Simulation summary

[hybrid DFT (HSE06)] (11-20) SnSc2N surface (No. 194), 4.9 Å thick film: computed energy band gap = 0.00 eV
[HSE03] Cr3N2, (0001) surface slab, ca. 7 Å thick, outermost nitrogen exchanged for oxygen: computed energy band gap = 0.00 eV